Calculated properties

Compound; System; Theory; Remark; N-Sn distance at the transition state (a bond that the reaction forms) [Å]; H-O distance at the transition state (a bond that the reaction forms) [Å]; H-N distance at the transition state (a bond that the reaction breaks) [Å]; Lower bound on the transition state's imaginary frequency [cm-1]
clean SnO2(110) (rutile); ligand transfer O* + Hacnac → O-H* + acnac* (acnac = 4-iminopent-2-en-2-olate), which hands acnac to a top Sn atom (originally bonded to 5 O), 1.29 nm² cell; r2SCAN+rVV10; sensitive to the slab's thickness; 2.28; 1.35; 1.21; 939